At the DFT (r2SCAN) level, HfZr<sub>2</sub> (#63) shows a compression modulus of 100 GPa.

According to DFT (r2SCAN), W<sub>4</sub>Co<sub>2</sub>C (#227) has a compression modulus of 325 GPa.

According to r²SCAN+rVV10, Ca<sub>16</sub>Mg<sub>7</sub>MoBi<sub>16</sub> (#1) has a compression modulus of 34 GPa.

At the r²SCAN+rVV10 level, MgIn2Se2S2 (R-3m) shows a compression modulus of 35 GPa.

At the DFT (r2SCAN) level, Co<sub>4</sub>Ga<sub>3</sub>Ge (#166) shows a compression modulus of 184 GPa.

At the r²SCAN+rVV10 level, ScIn<sub>2</sub> (#65) shows a compression modulus of 72 GPa.

At the DFT (r2SCAN) level, ordered Hg<sub>0.2</sub>Zn<sub>0.8</sub>Te<sub>0.2</sub>Se<sub>0.8</sub> (#44) shows a compression modulus of 58 GPa.

At the DFT (r2SCAN) level, Sc2MgN (P63/mmc) shows a compression modulus of 79 GPa.